First-principles data

Within SOGGA11, Al6NiCuRh4 (space group C2/m, No. 12) is found to have a formation energy of -0.85 eV per atom.